## In-Ga-O in the amorphous phase (In:Ga at. ratio 3:1), Ga atom (bonded to 5 O; 2.67 Å from the defect) at interstitial H (charge +1; as a hydroxyl; nearest metals In at 2.4 Å, Ga at 2.7 Å, In at 2.7 Å, In at 2.8 Å and In at 2.9 Å)
r2SCAN meta-GGA results
remark: not checked against measurements; a learned potential made the glass; without the cell's charged background, about 0.2 eV higher per unit of positive charge; with the core hole its sign may differ
initial-state contribution to the Ga 1s binding energy shift from the average over Ga atoms in the defect-free film: 0.05 eV
initial-state Ga 1s core-level binding energy shift relative to the same atom in the defect-free structure: 0.12 eV

## anatase-type TiO2 containing 1 oxygen vacancy and 1 Ti-site Ca for every 12 formula units, energetically most favorable arrangement found, no external stress, Cm space group, axes of the anatase parent cell with a ≤ b
DFT (PBEsol) results
remark: not checked against measurements
a-axis lattice constant: 3.766 Å
b: 3.771 Å
lattice parameter c: 9.916 Å
cell volume divided by the number of formula units: 35.20 Å^3
largest departure of a unit-cell angle from 90°: 0.3 deg

## amorphous Ta2O5 with 4.7 OH per nm², reaction [C4H9O3P]H* + Ru(EtCp)2 → [C4H9O3P]Ru(EtCp)* + EtCpH (Ru(EtCp)2 = bis(ethylcyclopentadienyl)ruthenium) at a full inhibitor layer of butylphosphonic acid (bound by BuPO3H2 + OH* → PC4H10O3* + H2O; 4.7 per nm²), less one molecule per cell,, 1.27 nm² cell
rev-vdW-DF2//r2SCAN+rVV10 results
remark: not checked against measurements; one patch of a glass that a learned potential made; the reference layer relaxed to a lower form; the separated products may be too high; the slab has a lower form
overall energy change of reaction from isolated reactants to isolated products: 1.89 eV

## the reaction Ti(NH2)Cl3* → Ti(HCl)(NH)Cl2* on N/Ti-terminated TiN(100)
rev-vdW-DF2 results
remark: this method missed its lab check
activation energy (Ea) relative to the adsorbed reactant state: 2.75 eV

## Cl-Si(100) surface (2×1, 1 Cl on each dimer atom), etch step (*O)(*Si)(*SiCl)SiCl + Cl2(g) → (*Si)(*SiCl)SiCl2 + *OCl (Cl2 breaking the Si-O back bond; O inserted in one of its back bonds), cell area 1.18 nm²
r2SCAN+rVV10 results
post-reaction outward dipole of the simulation cell minus that of the pre-reaction surface (any gas-phase product excluded): 0.01 e Å

## benzene adsorbed on bare monoclinic WO3(001), undissociated, 0.92 molecules/nm²
rev-vdW-DF2//r2SCAN+rVV10 results
adsorption energy (negative if bound): -0.45 eV

## an isolated pair of neutral Y and Au atoms, lowest electronic state found, relative to the separate atoms
scalar-relativistic LDA results
remark: not checked against measurements
interaction energy ΔE_int at 0.35 Å: 10381.0 eV
interaction energy ΔE_int at 0.4 Å: 7147.3 eV
interaction energy ΔE_int at 0.45 Å: 5009.6 eV
interaction energy ΔE_int at 0.5 Å: 3553.7 eV
interaction energy ΔE_int at 0.6 Å: 1918.1 eV
interaction energy ΔE_int at 0.7 Å: 1114.9 eV

## the gas-phase dissociative electron attachment e⁻ + Sb(iPr)Cl2 → Sb(iPr)Cl⁻ + Cl
B2GP-PLYP-D3(BJ)//ωB97X-D3(BJ) results
remark: not checked against measurements
0 K thermochemical limit for the reaction: 2.03 eV

## one tin atom on free-standing monolayer 1H-MoS2 with oxygen in place of one sulfur of the upper face, at the energy maximum along the penetration reaction coordinate
r2SCAN+rVV10 results
deformation energy, E_def, of the 2D sheet: 8.67 eV

## Mo–OH bond cleavage in adsorbed Mo(OH), giving Mo* + OH*, on Mo(321)
harmonic transition-state theory on r2SCAN+rVV10//rev-vdW-DF2 results
remark: the same calculation in rev-vdW-DF2 missed its lab check on barriers
log10(kf/s⁻¹) at 200 °C: 7.6
log10(kf/s⁻¹) at 300 °C: 8.6
log10(kf/s⁻¹) at 400 °C: 9.2
log10(k_rev/s⁻¹) at 300 °C, per site at unit coverages: 6.6

## PtAl in P213, free-standing 1.58 nm diameter [100] nanowire, 66 atoms per repeat, as Al33Pt33, 300 K, current along the wire
RPBE on rescaled r2SCAN geometries results
remark: not checked against measurements; the k-mesh may miscount a channel
ballistic-limit conductance (chemical potential shift Δμ = -0.2 eV): 4.95 G₀
ballistic-limit conductance (chemical potential shift Δμ = -0.1 eV): 4.11 G₀
ballistic-limit conductance (chemical potential shift Δμ = +0.1 eV): 3.35 G₀
ballistic-limit conductance (chemical potential shift Δμ = +0.2 eV): 4.60 G₀

## alpha-Al2O3 in R-3c, C on O's site next to Mg on Al's site, charge +1, C1 symmetry, local vibrational mode: the only one
r2SCAN meta-GGA results
remark: its lab check passed, but had no case like this; may lie within the host's longitudinal optical band
harmonic frequency: 907 cm-1
harmonic LVM frequency (defect carbon as ¹³C instead of ¹²C): 888 cm-1

## OH-terminated amorphous HfO2 (6.7 OH nm⁻²), band of the bend of OH bonded to two Hf (the 4th highest in wavenumber of 5 such; 2 modes per cell), 1.2 nm² surface cell
DFT (PBEsol) results
remark: not checked against measurements; one small patch, and a learned potential made the glass
IIR per cell (E ⊥ surface): 53 km/mol

## OH-terminated amorphous SiO2 (4.1 OH nm⁻²), loss peak (mostly the O-H stretch of OH bonded to Si) in the infrared difference spectrum (after less before, reacting groups only, field normal to the surface, 20 cm-1 line width) of the step O-H* + SiH3(NiPr2) → O-SiH3* + HNiPr2, 1.5 nm² surface cell
r2SCAN+rVV10 results
remark: not checked against measurements; one small patch, and a learned potential made the glass; the product may have lower forms
integrated IR intensity of a single line as high as the loss peak, per cell: 110 km/mol

## second transition state in the aqueous oxidation of the Si-Ge bond of Si(GeH3)(OH)2-GeH3 (a cluster model of SiGe) by H2O2 with HCl, 3 further explicit waters, etchant at 1 mol/L, its parts already together, multistep oxidation; at this point: Ge-O forms, Si-Ge breaks, O-O breaks and H transfer
ωB97M-V/SMD//B3LYP-D4 results
Wiberg bond order between the central Si and the leaving Ge: 0.67
net atomic charge of the silicon centre from intrinsic atomic orbitals: 1.25 e
IAO partial charge of the leaving germanium atom: 0.13 e

## gaseous IrI3⁺, quartet, cation of: iridium triiodide
ωB97X-D3(BJ) results
remark: a ground state's spin is unsure
zero-point energy correction: 0.056 eV